* OH-terminated amorphous SiO2 (4.1 OH nm⁻²), band of the bend of OH bonded to Si (mixed with the Si-O stretch of OH bonded to Si; motion of the slab's own bonds; the 4th highest in wavenumber of 4 such; one mode per cell) at the reacting site before the step O-H* + SiMe3(NMe2) → O-SiMe2(NMe2)* + CH4, computational cell 1.5 nm² in area: rev-vdW-DF2 (remark: not checked against measurements; one small patch, and a learned potential made the glass; less sure, as it couples to atoms that were held) out-of-plane IR intensity per cell 15 km/mol
* low-density a-InGaZnO4 (ρ = 4.75 g/cm³), Zn atom (bonded to 4 O; 2.45 Å from the defect) at an O vacancy holding one H (charge -1; as H on metal; the missing O was bonded to 2 In and 1 Zn; nearest metals In at 2.1 Å, In at 2.1 Å, Zn at 2.2 Å, Zn at 2.7 Å and Zn at 3.6 Å): r2SCAN (remark: such values missed their lab check; a learned potential made the glass; metals trap two of the electrons, and in HSE06 such forms are almost never as stable as charge +1) ⁶⁷Zn quadrupolar coupling constant C_Q 30.0 MHz, EFG tensor asymmetry 0.55